{"compound": "gaseous FeCpEt(CO)⁻", "system": "doublet, rearranged, anion of: carbonyl(cyclopentadienyl)(ethyl)iron", "method": "ωB97X-D3(BJ)", "Hirshfeld charge on the Fe atom [e]": -0.01, "Hirshfeld spin population on the Fe atom": 1.14}
{"compound": "gaseous FeCl(CO)", "system": "name: carbonylchloroiron", "method": "ωB97X-D3(BJ)", "Hirshfeld charge on the Fe atom [e]": 0.36, "Hirshfeld charge on the Cl atom [e]": -0.34, "Hirshfeld charge on the carbonyl ligand [e]": -0.02, "Hirshfeld spin population on the Fe atom": 3.11, "Hirshfeld spin population on the Cl atom": 0.03, "Hirshfeld spin population on the carbonyl ligand": -0.14}
{"compound": "gaseous FeCp(CO)2⁻", "system": "singlet, anion of: dicarbonyl(cyclopentadienyl)iron", "method": "ωB97X-D3(BJ)", "Hirshfeld charge on the Fe atom [e]": -0.11, "Hirshfeld charge on the cyclopentadienyl ligand [e]": -0.33, "Hirshfeld charge on each carbonyl ligand [e]": -0.28}
{"compound": "gaseous FeH2(CO)", "system": "name: carbonyldihydridoiron", "method": "ωB97X-D3(BJ)", "remark": "a ground state's spin is unsure", "Hirshfeld charge on the Fe atom [e]": 0.24, "Hirshfeld charge on each H atom [e]": -0.19, "Hirshfeld charge on the carbonyl ligand [e]": 0.14, "Hirshfeld spin population on the Fe atom": 3.78, "Hirshfeld spin population on each H atom": 0.06, "Hirshfeld spin population on the carbonyl ligand": 0.09}
{"compound": "gaseous Fe(PF3)", "system": "name: (trifluorophosphine)iron", "method": "ωB97X-D3(BJ)", "remark": "a ground state's spin is unsure", "Hirshfeld charge on the Fe atom [e]": -0.02, "Hirshfeld charge on the trifluorophosphine ligand [e]": 0.02, "Hirshfeld spin population on the Fe atom": 4.02, "Hirshfeld spin population on the trifluorophosphine ligand": -0.02}
{"compound": "gaseous FeCp(SiH3)(CO)2⁻", "system": "doublet, anion of: dicarbonyl(cyclopentadienyl)(silyl)iron", "method": "ωB97X-D3(BJ)", "Hirshfeld charge on the Fe atom [e]": -0.07, "Hirshfeld charge on the cyclopentadienyl ligand [e]": -0.29, "Hirshfeld charge on the silyl ligand [e]": -0.26, "Hirshfeld charge on each carbonyl ligand [e]": -0.19, "Hirshfeld spin population on the Fe atom": 0.90, "Hirshfeld spin population on the cyclopentadienyl ligand": 0.14}
{"compound": "gaseous FeOCl2⁻", "system": "sextet, anion of: dichlorooxoiron", "method": "ωB97X-D3(BJ)", "Hirshfeld charge on the Fe atom [e]": 0.35, "Hirshfeld charge on the O atom [e]": -0.51, "Hirshfeld charge on each Cl atom [e]": -0.42, "Hirshfeld spin population on the Fe atom": 3.94, "Hirshfeld spin population on the O atom": 0.78, "Hirshfeld spin population on each Cl atom": 0.14}
{"compound": "gaseous FeCp2⁺", "system": "doublet, cation of: bis(cyclopentadienyl)iron", "method": "ωB97X-D3(BJ)", "Hirshfeld charge on the Fe atom [e]": 0.24, "Hirshfeld charge on each cyclopentadienyl ligand [e]": 0.38, "Hirshfeld spin population on the Fe atom": 1.10, "Hirshfeld spin population on each cyclopentadienyl ligand": -0.05}
{"compound": "gaseous FeI3", "system": "name: iron triiodide", "method": "ωB97X-D3(BJ)", "Hirshfeld charge on the Fe atom [e]": 0.31, "Hirshfeld charge on each I atom [e]": -0.10, "Hirshfeld spin population on the Fe atom": 3.90, "Hirshfeld spin population on each I atom": 0.37}
{"compound": "gaseous FeI(CO)", "system": "name: carbonyliodoiron", "method": "ωB97X-D3(BJ)", "Hirshfeld charge on the Fe atom [e]": 0.31, "Hirshfeld charge on the I atom [e]": -0.29, "Hirshfeld charge on the carbonyl ligand [e]": -0.01, "Hirshfeld spin population on the Fe atom": 3.11, "Hirshfeld spin population on the I atom": 0.02, "Hirshfeld spin population on the carbonyl ligand": -0.13}
{"compound": "gaseous FeH(CO)4", "system": "name: tetracarbonylhydridoiron", "method": "ωB97X-D3(BJ)", "Hirshfeld charge on the Fe atom [e]": -0.03, "Hirshfeld charge on the H atom [e]": -0.04, "least positive Hirshfeld charge on one carbonyl ligand [e]": 0.01, "most positive Hirshfeld charge on one carbonyl ligand [e]": 0.02, "Hirshfeld spin population on the Fe atom": 0.83, "Hirshfeld spin population on the H atom": -0.01}
{"compound": "gaseous FeMe2⁻", "system": "quartet, anion of: dimethyliron", "method": "ωB97X-D3(BJ)", "Hirshfeld charge on the Fe atom [e]": -0.10, "Hirshfeld charge on each methyl ligand [e]": -0.45, "Hirshfeld spin population on the Fe atom": 3.00, "Hirshfeld spin population on each methyl ligand": 0}